Computed values

Compound	Space group	Method	Result
Ca₅Ga₂P₆	Pbam	r2SCAN	me* along c 0.20 m₀; me* along b 0.56 m₀; effective mass of electrons along the crystallographic a axis 1.1 m₀
Ga₃Sn(BO₃)₄	R32	r2SCAN	ab-plane effective electron mass 4.6 m₀; me* along c 2.2 m₀
InSeS	P2₁/c	r²SCAN+rVV10	electron effective mass at 8° from the normal to the ab plane 0.31 m₀; me* at 8° from a 0.52 m₀; me* along b 1.6 m₀
CaTiO3	Cmcm	r2SCAN	me* along c 0.54 m₀; me* along b 0.63 m₀; effective mass of electrons along the crystallographic a axis 3.0 m₀
C₁₈H₃₆B₂₀Cu₂	P-1	r²SCAN+rVV10	me* at 3° from b 2.9 m₀; electron effective mass at 13° from [101] 5.7 m₀; electron effective mass at 22° from [10−1] 9.2 m₀
Cs₃Ag₃Sb₂	R-3m	r²SCAN+rVV10	ab-plane effective electron mass 0.34 m₀; me* along c 0.76 m₀
LaAg₃F₁₂	R-3c	r2SCAN	ab-plane effective electron mass 21 m₀
C₃H₅CuN₄S	P2₁/c	r²SCAN+rVV10	me* along b 2.6 m₀
Zn₂(PO₄)F	C2/c	r2SCAN	electron effective mass at 6° from [10−1] 0.41 m₀; me* along b 0.43 m₀; electron effective mass at 12° from [101] 0.44 m₀
alpha-gadolinium sesquisulfide	-	r2SCAN	me* along b 0.40 m₀; me* along c 0.44 m₀; effective mass of electrons along the crystallographic a axis 0.48 m₀
LaBiCu₂O₂S₂	P4mm	r2SCAN	ab-plane effective electron mass 0.23 m₀; me* along c 0.97 m₀
TiP₃O₉ (titanium(III) metaphosphate)	Cc	r²SCAN+U	electron eff. mass (10° off the (100) normal) 3.4 m₀; electron m* at 10° relative to the c axis 8.6 m₀; me* along b 18 m₀
NiN2Se2	C2/m	r²SCAN+rVV10	effective mass of electrons along the crystallographic a axis 0.53 m₀; me* along b 0.55 m₀; out-of-plane (⊥ ab) electron effective mass m* 8.8 m₀
BiCo(PO₄)₂	P-3m1	r²SCAN+U	ab-plane effective electron mass 4.4 m₀; me* along c 12 m₀
BaAgZnF₇	P2₁/c	r2SCAN	effective mass of electrons along the crystallographic a axis 6.6 m₀
PbCdF₆	R-3	r2SCAN	ab-plane effective electron mass 0.67 m₀; me* along c 0.59 m₀